- calcium nitride chloride [#166]: HSE06@PBE calculated direct gap E_g,dir 3.687 eV
- AuGa [#62], (001) face, 6.5 Å thick film: PBE (remark: doubtful) N(E) within ~0.2 eV of E_F 0.285 states/eV per atom